Computed values

According to r2SCAN+rVV10 with HSE06 band edges, P3121 Te(10-10) on Pnnm RuSb2(010) has a valence offset (film less substrate) of 0.33 eV and a conduction offset (film less substrate) of 0.22 eV.